formula  system  method  remark  result
amorphous In-Ga-Zn-O (In:Ga:Zn = 4:1:1)  O atom (bonded to 3 In; 3.39 Å from the defect) at an O vacancy with one H 3.2 Å away (charge -1; as H on metal; the missing O was bonded to 2 In, 1 Ga and 1 Zn; the metals nearest to the vacant site are Ga at 1.5 Å, In at 1.9 Å, In at 2.1 Å, Ga at 3.7 Å and In at 3.8 Å)  HSE06 on r2SCAN geometries  such values missed their lab check; a learned potential made the glass; it may ionize in a larger cell; metals trap two of the electrons, and in HSE06 such forms are almost never as stable as charge +1; includes a lasting rearrangement of the glass  quadrupole coupling C_Q of ¹⁷O 5.64 MHz
amorphous In-Ga-Zn oxide (In:Ga:Zn = 2:1:3)  O atom (bonded to 1 In and 3 Zn; 3.49 Å from the defect) at interstitial H (charge +1; as a hydroxyl; nearest metals In at 2.5 Å, Zn at 2.6 Å, In at 2.6 Å, Zn at 2.7 Å and Zn at 2.8 Å)  LAK on r2SCAN geometries  such values missed their lab check; a learned potential made the glass  quadrupole coupling C_Q of ¹⁷O 2.11 MHz
amorphous In-Ga-Zn-O (In:Ga:Zn = 1:2:1)  O atom (bonded to 2 In, 1 Ga and 1 Zn at 1.89 to 2.27 Å), pristine, quenched model 6  LAK on r2SCAN geometries  such values missed their lab check; a learned potential made the glass  quadrupole coupling C_Q of ¹⁷O 1.39 MHz
amorphous oxide of In and Zn in the atomic ratio 5:1  O atom (bonded to 2 In and 2 Zn at 1.94 to 2.20 Å), pristine, quenched model 5  LAK on r2SCAN geometries  such values missed their lab check; a learned potential made the glass; the sign means little, as η is near 1  quadrupole coupling C_Q of ¹⁷O 1.29 MHz
amorphous Ga-Zn oxide (Ga:Zn = 2:1)  O atom (bonded to 1 Ga and 3 Zn at 1.92 to 2.12 Å), defect-free, quenched sample 5  LAK on r2SCAN geometries  such values missed their lab check; a learned potential made the glass  quadrupole coupling C_Q of ¹⁷O -1.32 MHz
amorphous In-Ga-Zn oxide (In:Ga:Zn = 1:4:1)  O atom (bonded to 1 In and 2 Ga; 3.22 Å from the defect) at an O vacancy holding one H (charge -1; as H on metal; the missing O was bonded to 1 In, 1 Ga and 1 Zn; nearest metals Ga at 1.5 Å, In at 1.8 Å, Zn at 2.3 Å, In at 3.4 Å and Ga at 3.6 Å)  DFT-r2SCAN  such values missed their lab check; a learned potential made the glass; metals trap two of the electrons, and in HSE06 such forms are almost never as stable as charge +1  quadrupole coupling C_Q of ¹⁷O 6.33 MHz; field-gradient asymmetry η 0.22
amorphous In-Ga-Zn-O (In:Ga:Zn = 3:2:1)  O atom (bonded to 1 In, 1 Ga and 1 Zn; 3.12 Å from the defect) at an O vacancy (charge 0; the missing O was bonded to 1 In, 1 Ga and 1 Zn; nearest metals In at 1.8 Å, Ga at 2.5 Å, Zn at 2.6 Å, Zn at 2.7 Å and In at 3.3 Å)  DFT-r2SCAN  such values missed their lab check; a learned potential made the glass; it may ionize in a larger cell  quadrupole coupling C_Q of ¹⁷O 5.57 MHz; field-gradient asymmetry η 0.61
amorphous oxide of In and Ga in the atomic ratio 1:2  O atom (bonded to 2 In and 2 Ga at 1.89 to 2.34 Å), pristine, quenched model 8  LAK on r2SCAN geometries  such values missed their lab check; a learned potential made the glass  quadrupole coupling C_Q of ¹⁷O -2.92 MHz
amorphous Ga2O3  O atom (bonded to 3 Ga; 3.10 Å from the defect) at interstitial H (charge +1; as a hydroxyl; nearest metals Ga at 2.4 Å, Ga at 2.5 Å, Ga at 3.0 Å, Ga at 3.1 Å and Ga at 3.2 Å)  LAK on r2SCAN geometries  such values missed their lab check; a learned potential made the glass  quadrupole coupling C_Q of ¹⁷O 4.10 MHz
amorphous oxide of In and Zn in the atomic ratio 1:2  O atom (bonded to 2 In and 2 Zn; 3.39 Å from the defect) at interstitial H (charge +1; as a hydroxyl; nearest metals Zn at 2.4 Å, Zn at 2.5 Å, Zn at 2.5 Å, In at 2.6 Å and Zn at 2.6 Å)  HSE06 on r2SCAN geometries  such values missed their lab check; a learned potential made the glass  quadrupole coupling C_Q of ¹⁷O 2.27 MHz
amorphous oxide of In and Ga in the atomic ratio 1:1  O atom (bonded to 1 In and 2 Ga; 3.12 Å from the defect) at an O vacancy with one H 2.4 Å away (charge -1; as H on metal; the missing O was bonded to 1 In and 2 Ga; the metals nearest to the vacant site are Ga at 1.3 Å, In at 1.9 Å, Ga at 2.2 Å, Ga at 3.6 Å and In at 3.6 Å)  HSE06 on r2SCAN geometries  such values missed their lab check; a learned potential made the glass; metals trap two of the electrons, and in HSE06 such forms are almost never as stable as charge +1  quadrupole coupling C_Q of ¹⁷O 5.55 MHz
amorphous oxide of Ga and Zn in the atomic ratio 1:5  O atom (bonded to 1 Ga and 3 Zn at 1.88 to 2.01 Å), pristine, quenched model 7  LAK on r2SCAN geometries  such values missed their lab check; a learned potential made the glass  quadrupole coupling C_Q of ¹⁷O 1.39 MHz
amorphous InGaZnO4 generated with a cooling rate of 270 K/ps  O atom (bonded to 2 In, 1 Ga and 1 Zn; to 1 In, 1 Ga and 1 Zn without the defect; 3.84 Å from the defect) at interstitial H (charge -1; as a hydroxyl; nearest metals Zn at 2.3 Å, Zn at 2.4 Å, In at 3.0 Å, Ga at 3.0 Å and In at 3.0 Å)  HSE06 on r2SCAN geometries  such values missed their lab check; a learned potential made the glass; metals trap two of the electrons, and in HSE06 such forms are almost never as stable as charge +1  quadrupole coupling C_Q of ¹⁷O 3.84 MHz
amorphous oxide of In and Ga in the atomic ratio 1:5  O atom (bonded to 3 Ga; 3.48 Å from the defect) at an O vacancy holding two H (charge 0; as two H on metals; the missing O was bonded to 3 Ga; nearest metals Ga at 1.9 Å, Ga at 2.0 Å, Ga at 2.1 Å, Ga at 3.7 Å and Ga at 3.9 Å)  LAK on r2SCAN geometries  such values missed their lab check; a learned potential made the glass  quadrupole coupling C_Q of ¹⁷O 4.96 MHz
amorphous oxide of Ga and Zn in the atomic ratio 5:1  O atom (bonded to 3 Ga at 1.81 to 2.16 Å), pristine, quenched model 4  r2SCAN with semicore states  such values missed their lab check; a learned potential made the glass  quadrupole coupling C_Q of ¹⁷O 5.89 MHz
amorphous In-Ga-Zn-O (In:Ga:Zn = 1:1:2)  O atom (bonded to 3 In and 1 Zn; 2.68 Å from the defect) at interstitial H (charge -1; as a hydroxyl; nearest metals Zn at 2.4 Å, In at 2.6 Å, In at 2.7 Å, Ga at 2.9 Å and Zn at 2.9 Å)  DFT-r2SCAN  such values missed their lab check; a learned potential made the glass; it may ionize in a larger cell; metals trap two of the electrons, and in HSE06 such forms are almost never as stable as charge +1; includes a lasting rearrangement of the glass; the sign means little, as η is near 1  quadrupole coupling C_Q of ¹⁷O 1.37 MHz; field-gradient asymmetry η 0.90